DFT results

| Compound | Symmetry | Functional | Formation enthalpy [eV per atom] |
|---|---|---|---|
| tetragonal Zr₄Zn₂O | P4/mmm | r2SCAN meta-GGA | -0.99 |
| Sc5Ti3N8 | R-3m | r2SCAN meta-GGA | -2.09 |
| trigonal ScPt₂In₂ | P-3m1 | r²SCAN+rVV10 | -0.90 |
| Na2CuFeO4 | P2/m | HSE06 hybrid DFT | -1.31 |
| cubic NiCu₇ | Fm-3m | r2SCAN meta-GGA | 0.01 |
| rhombohedral Ge₄Te₃S | R3m | r2SCAN meta-GGA | -0.03 |
| rhombohedral Sc₅SbTe₄ | R-3m | r2SCAN meta-GGA | -1.31 |
| tetragonal Ba₄Hf₃O₁₀ | I4/mmm | PBE0 | -3.39 |